First-principles data

G₀W₀@r2SCAN, with spin-orbit coupling where it matters, at 300 K predicts that Ag2 Al1 B1 Se4 (space group I-4) has a density-of-states mass of the electrons by G0W0 of 0.16 mₑ.

G₀W₀@r2SCAN, with spin-orbit coupling where it matters, at 300 K predicts that chalcopyrite zinc silicon diarsenide has a density-of-states mass of the electrons by G0W0 of 0.59 mₑ.

G₀W₀@r2SCAN, with spin-orbit coupling where it matters, at 300 K predicts that O5 Ta1 V1 (space group Pnma) has a density-of-states mass of the electrons by G0W0 of 0.81 mₑ.

G₀W₀@r2SCAN, with spin-orbit coupling where it matters, at 300 K gives silicon(II) sulfide (space group Cmc21) a density-of-states mass of the electrons by G0W0 of 0.75 mₑ.